DFT results

formula; space group; functional; remark; mean Li-site bond distance (CN = 8) [Å]
potassium lithium aluminum silicide (KLiAl2Si2); P4mm, tetragonal; r2SCAN; doubtful; 2.907
lithium tin magnesium telluride (Li2SnMg2Te4); C2/m, monoclinic; r2SCAN; -; 3.553